Q: What does DFT (r2SCAN) give for h-boron nitride [P6_3/mmc] (started as P63/mmc) (remark: doubtful: it includes the strain energy of another functional's geometry)?
A: The energy relative to wurtzite is -74.84 meV/atom.

Task: estimate the rSCAN result for MgO [P42/mnm].
Answer: energy relative to wurtzite 25.62 meV/atom

Q: What does AM05 give for AlN [P63/mmc] (started as NiAs type) (remark: doubtful: it includes the strain energy of another functional's geometry)?
A: The energy relative to wurtzite is 259.3 meV/atom.

Task: estimate the DFT (PBEsol) result for MgTe (magnesium telluride) [Fm-3m].
Answer: energy relative to wurtzite -1.05 meV/atom

Task: estimate the r²SCAN+rVV10 result for WC-type niobium mononitride (remark: doubtful: it includes the strain energy of another functional's geometry).
Answer: energy relative to wurtzite -451.4 meV/atom

Q: What does WC give for GaN [P-6m2] (remark: doubtful: it includes the strain energy of another functional's geometry)?
A: The energy relative to wurtzite is 925.5 meV/atom.

Q: What does r²SCAN+rVV10 give for cubic indium(III) nitride?
A: The energy relative to wurtzite is 12.97 meV/atom.

Q: What does PBE+D3(BJ) give for zinc-blende cadmium(II) sulfide?
A: The energy relative to wurtzite is 0.96 meV/atom.

Task: estimate the MACE-MPA-0 (machine-learned potential) result for BeSe [P42/mnm].
Answer: energy relative to wurtzite 39.46 meV/atom

Task: estimate the DFT (PBE) result for BP (boron phosphide) [P6_3/mmc] (remark: doubtful: it includes the strain energy of another functional's geometry).
Answer: energy relative to wurtzite 1183 meV/atom

Q: What does DFT (PBEsol) give for B3 zinc(II) oxide (remark: doubtful: it includes the strain energy of another functional's geometry)?
A: The energy relative to wurtzite is 7.05 meV/atom.

Q: What does DFT (LDA) give for SiGe [Pm]?
A: The energy relative to wurtzite is -16.33 meV/atom.

Task: estimate the PET-OMAD-S (machine-learned potential) result for zinc-blende aluminium phosphide.
Answer: energy relative to wurtzite -4.23 meV/atom

Task: estimate the PET-OMAD-S (machine-learned potential) result for B8 beryllium telluride.
Answer: energy relative to wurtzite 405.9 meV/atom

Task: estimate the WC result for zinc-blende SnGe (remark: doubtful: it includes the strain energy of another functional's geometry).
Answer: energy relative to wurtzite -14.37 meV/atom